Calculated properties

r2SCAN+rVV10 gives C10H9AuBrNS (P-1) a formation energy from the elements of 0.0 eV/atom.
DFT-r2SCAN gives monoclinic YTiIrO6 (C2/c, No. 15) a hull distance of 64 meV atom⁻¹, an E_coh of 6.15 eV/atom, a theoretical density of 6.39 g/cm3 and a DFT+SOC formation energy of -2.501 eV/atom.
r2SCAN+rVV10 predicts that orthorhombic Ba3Tl4Sb4 (Immm, No. 71) has a spectral reflectance R(λ) at 450 nm of 50 %, a spectral reflectance R(λ) at 550 nm of 49 %, a spectral reflectance R(λ) at 633 nm of 52 % and a spectral reflectance R(λ) at 650 nm of 51 %.
r2SCAN shifted to the HSE06 gap gives triclinic Ag2CuAuF6 (P-1, No. 2) a RI (long-wavelength limit) of 1.99, an optical dielectric constant of 3.94, a RI at 589 nm of 2.16, a long-wavelength refractive-index anisotropy of 0.245, a birefringence Δn at 589 nm of 0.382 and a photon energy at which the direct absorption coefficient reaches 1 μm⁻¹ of 2.62 eV.